Calculated properties

We ran PBEsol on Na2YAsO4 [P2/m, #10] and found that its mean atomic volume is 12.9 Å³/atom.
When MgYIr2Ga2 [P-3m1, #164] is calculated with SevenNet-0 (machine-learned potential) (remark: without LO-TO splitting), the top zone-centre optical mode is 262 cm-1.
We ran rev-vdW-DF2 on LaGa3 [Pmmn, #59] and found that its electronic density of states near the Fermi level (within about 0.2 eV) is 0.279 states/eV per atom.
We ran PBEsol on NaGaSe2O8 [C2/m] (on the lattice of AgGaSe2O8) (remark: without LO-TO splitting) and found that its top zone-centre optical mode is 966 cm-1.
We ran PBEsol on Rb2LiIrI5Br [Cm, #8] (remark: doubtful) and found that its hole eff. mass (directional harmonic avg.) is 1.774 m_e.
We ran HSE06 on PdNi2AgSn2 [Cmmm, #65] (+1.6% isotropic strain within the (100) plane) and found that its electronic density of states near the Fermi level (within about 0.2 eV) is 0.419 states/eV per atom, its strain-induced change in total energy is 3.780 meV per atom and its average in-plane stress (tensile positive) is 2.004 GPa.
We ran PBEsol on Ti5Pb [Cmmm, #65] and found that its mean atomic volume is 17.7 Å³/atom.
When GaAlB2N4 [Cm, #8] (-2.4% (100) biaxial strain, out-of-plane dimension fixed) is calculated with HSE06, the calculated VBM–CBM gap is 5.25 eV.